At the DFT-LDA level, Cu2CdBaO4 (Cmmm, no. 65) (remark: doubtful: it includes the strain energy of another functional's geometry) shows an enthalpy of mixing ΔH_mix from the Cmmm end members BaCu3O4 and BaCd3O4 of 58.61 meV per atom.